Computed values

Nb6CN2 (P312) was studied in BEEF-vdW, where its average volume per atom equals 13.7 Å^3/atom. BaCdCO3F2 (P6_3/m) was studied in SevenNet-0 (machine-learned potential), where its formation energy per atom equals -2.30 eV atom⁻¹. AuC2N3 (Cmcm) was studied in GW (G0W0 from r2SCAN), where its calculated VBM–CBM gap equals 3.44 eV. KYRuH6 (F-43m) was studied in PBE0 (remark: without LO-TO splitting), where its top zone-centre optical mode equals 1823 1/cm. ordered Ba0.5Sr0.5Te (R3m) was studied in rev-vdW-DF2, where its m_e* equals 0.50 mₑ. Ga2AlSbAs2 (Cm) was studied in r²SCAN, where its average volume per atom equals 24.7 Å^3/atom. CuAlTe2 (I-42d) (-1.5% biaxial strain in the (100) plane) was studied in HSE (remark: without LO-TO splitting), where its top zone-centre optical mode equals 327 1/cm. Li2CdI4 (C2/m) was studied in GGA-PBEsol, where its ε(0) equals 8.5.